crystal & symmetry & functional & ΔE$_{f}$ [eV atom⁻¹] \\
\hline
intermetallic VPd$_{9}$Ga$_{2}$ & #123 & r2SCAN meta-GGA & -0.42 \\
intermetallic Ta$_{4}$Pt$_{5}$Zn & #123 & r2SCAN meta-GGA & -0.69 \\
calcium magnesium manganese fluoride CaMgMnF$_{6}$ & #163 & r2SCAN+U & -3.61 \\
intermetallic Ti$_{6}$MoCo$_{5}$ & #65 & r2SCAN meta-GGA & -0.35 \\
CsV3O6(TeO3)2 & P63 & r2SCAN meta-GGA & -2.04 \\
intermetallic RhPdAl & #107 & r2SCAN meta-GGA & -0.72 \\
Hf5Co4 & C2/m & r2SCAN meta-GGA & -0.19 \\
CaAlB$_{3}$O$_{7}$ & #67 & r2SCAN meta-GGA & -2.96 \\
intermetallic Ag$_{2}$Zn & #164 & r2SCAN meta-GGA & -0.01 \\
Li$_{2}$HfTiIr$_{2}$Sn$_{2}$ & #115 & r2SCAN meta-GGA & -0.78 \\
Yb(IO3)3·2H2O & P-1 & r2SCAN+rVV10 & -1.05 \\
scandium aluminum arsenide Sc$_{5}$Al$_{2}$As & #140 & r2SCAN meta-GGA & -0.60 \\
lanthanum platinum tin germanide La$_{2}$Pt$_{4}$SnGe$_{3}$ & #115 & r2SCAN meta-GGA & -1.00 \\
barium iron niobium oxide Ba$_{8}$FeNb$_{6}$O$_{24}$ & #12 & r2SCAN+U & -3.22 \\
C$_{14}$H$_{15}$NO$_{6}$ & #2 & r2SCAN+rVV10 & -0.27 \\
CeV2F8 & C2/m & r2SCAN+U & -3.49 \\